Q: What does r²SCAN+rVV10 give for C16H19BrN2O2 (space group P21)?
A: The electrons per atom (filled shells, N 2p) is 3.2, the band centre from the valence band top (filled shells, N 2p) is -6.23 eV, the electrons per atom (filled shells, Br 4p) is 5.0 and the band centre from the valence band top (filled shells, Br 4p) is -2.95 eV.

Task: estimate the r²SCAN+rVV10 result for LiPbLaCl₆ (space group P3̄1c).
Answer: electrons per atom (filled shells, Cl 3p) 5.5 and band centre from the valence band top (filled shells, Cl 3p) -1.71 eV